| Formula | Space group | System | Functional | Remark | Result |
|---|---|---|---|---|---|
| Cu2Ga2STe3 | C2 | +5.4% shear strain between [100] and [010] | HSE | - | calculated smallest direct gap 1.331 eV; energy relative to the unstrained cell 9.229 meV/atom; shear stress 2.168 GPa |
| InHfMg₂ | P4/mmm | - | GGA-PBEsol | without LO-TO splitting | highest zone-center phonon frequency 277 cm⁻¹ |